Computed values

At the DFT-r2SCAN level, N replacing O (site 1 of 2) in Sc2CoSnO6 (space group R3) (1 out of 24) (remark: doubtful: two programs disagree under PBEsol) shows a calculated largest eigenvalue gap in the neighborhood of the Fermi level of 0.942 eV.
According to DFT-r2SCAN, a neutral Zr-on-Pd antisite in ZrCo4Pd (space group F-43m) (24-atom supercell, referenced to the pure elements) has a formation energy E_f of -0.69 eV.